Calculated properties

We ran SCAN+rVV10 on a neutral O interstitial in BaUSi2O8 [Cmcm] (24-atom cell) (remark: doubtful) and found that its net spin moment of the cell is 2.001 μB. When LaScCu4 [P6/mmm, #191] is calculated with PBEsol, the lowest optical phonon at the zone centre (negative if imaginary) is 70.53 cm⁻¹. When CaRuBN [P4/nmm, #129] is calculated with r2SCAN, the formation energy is -0.80 eV/atom. When a (110) slab of RhAu2Zn3 [P4/mmm, #123] (8.6 Å film) is calculated with r2SCAN, the surface energy is 1.23 J/m2. We ran AM05 on a (010) slab of Zr2Mo3Si4 [P21/c, #14] (10.1 Å film) (remark: doubtful: it includes the strain energy of another functional's geometry) and found that its surface energy is 2.61 J/m2. When PuZnGa [Imma] is calculated with LDA+SOC, the magnetic moment is 1.53 μB/atom. When the Ni_Zn defect in kesterite CZTS (1 in 4) is calculated with PBEsol (remark: doubtful: the moment doesn't fit the electron count, so bands are partly filled on this k-mesh), the net spin moment of the cell is 0.593 μB and the largest spin moment on one atom is 0.287 μB. When a (001) slab of CaMgAuAl [C2/m, #12] (7.6 Å film) is calculated with PET-MAD-S 1.6 (machine-learned potential), the surface energy is 1.00 J/m2. We ran r2SCAN on SrCaMg2Zn2Ge4 [C222, #21] (remark: doubtful: it includes the strain energy of another functional's geometry) and found that its energy of mixing from SrMgZnGe2 and CaMgZnGe2 in the I-4m2 structure is 3.554 meV/atom. When the Ta_Hf defect in HfFeZn4 [F-43m, #216] (1 in 4) is calculated with r2SCAN (remark: doubtful: the moment doesn't fit the electron count, so bands are partly filled on this k-mesh), the net spin moment of the cell is 5.61 μB and the largest spin moment on one atom is 2.605 μB. We ran mBEEF on TaTi7N4 [C2/m, #12] (far pair) and found that its density of states within about 0.4 eV of the Fermi level is 0.470 states/eV per atom. When Ta2VRu5 [Pbam, #55] is calculated with HSE06, the density of states within about 0.4 eV of the Fermi level is 0.310 states/eV per atom. When the S_Cl defect in thallium tin trichloride (TlSnCl3) [R3c, #161] (1 in 18) is calculated with HSE06, the calculated widest gap near the Fermi level is 2.010 eV and the calculated gap between filled and empty levels is 0.000 eV. When ScCoBN [P4/nmm] is calculated with PBEsol, the lowest optical phonon at the zone centre (negative if imaginary) is 156.7 cm⁻¹. When a (010) slab of Zr2Ta3Si4 [P21/c, #14] (3.4 Å film) is calculated with PBEsol, the density of states within about 0.2 eV of the Fermi level is 0.784 states/eV per atom. We ran r2SCAN on Hf6Ti6Al3In [Fmm2, #42] and found that its mean distance from In to its 12 nearest neighbours is 3.009 Å. When Li2TlCl3 [P-4m2, #115] is calculated with r2SCAN (remark: doubtful), the electron effective mass is 0.81 m_e. When the (11-20) surface of CoOsF6 [R-3] (10.4 Å film) is calculated with PBEsol, the surface energy is 0.91 J/m2. When the V_F^0 defect in SrMn2F6 [P-31m, #162] (27-atom cell) is calculated with HSE06 (remark: doubtful), the calculated widest gap near the Fermi level is 2.058 eV. When a (11-20) slab of Fe2CoNi [R3m, #160] (7.4 Å film) is calculated with r2SCAN+rVV10 (remark: doubtful: the cells may differ in a second way, such as a distortion that only some of them made, so their differences needn't come from the stated change), the density of states within about 0.2 eV of the Fermi level is 0.758 states/eV per atom and the spin polarisation near the Fermi level is -55.66 %. When a (110) slab of FrInO2 [I-42d, #122] (11.2 Å film) is calculated with MS-PBEl, the electron affinity is 2.51 eV. We ran r2SCAN on the (11-20) surface of RbLi2AcBi2 [P-3m1] (4.9 Å film) and found that its calculated band gap is 1.05 eV. When the In_Ir defect in Fe7Ir [P4/mmm, #123] (1 in 4) is calculated with PBEsol, the density of states within about 0.4 eV of the Fermi level is 0.893 states/eV per atom, the spin polarisation near the Fermi level is 16.11 %, the net spin moment of the cell is 67.3 μB and the largest spin moment on one atom is 2.477 μB. We ran r2SCAN on a 2D slab of ZrSSe and found that its calculated band gap is 0.94 eV. We ran rev-vdW-DF2 on the Sb_N defect (site 4 of 6) in AlB2N3 [Pm, #6] (1 in 36) (remark: doubtful: it includes the strain energy of another functional's geometry) and found that its substitution energy is 9.89 eV. We ran r2SCAN on the V_Sn^0 defect in Ag2SnBiTe4 [P2/m, #10] (32-atom cell, from the pure elements) and found that its formation energy is 1.30 eV. When a (100) slab of NbW [P4/nmm, #129] (11.3 Å film) is calculated with r2SCAN, the surface energy is 2.84 J/m2. We ran HSE06 on a (11-20) slab of Sc2InS [R-3m, #166] (7.1 Å film) (remark: doubtful: it includes the strain energy of another functional's geometry) and found that its surface energy is 1.18 J/m2. We ran SOGGA on Pb2ZnSnSe2Te2 [P-1] (remark: doubtful: it includes the strain energy of another functional's geometry) and found that its energy of mixing from PbSnSeTe and PbZnSeTe in the P2/m structure is 23.42 meV/atom. When Cs2CdS2 [Ibam, #72] is calculated with HSE12, the calculated widest gap near the Fermi level is 3.604 eV and the calculated gap between filled and empty levels is 3.604 eV. We ran SCAN+rVV10 on the Ti_Zr defect in Mg2ZrIr3 [P2/m, #10] (1 in 8) (remark: doubtful: it includes the strain energy of another functional's geometry) and found that its substitution energy is -0.07 eV. We ran TPSS on a (11-20) slab of Zn3S2Se [P3m1, #156] (7.7 Å film) and found that its electron affinity is 3.46 eV.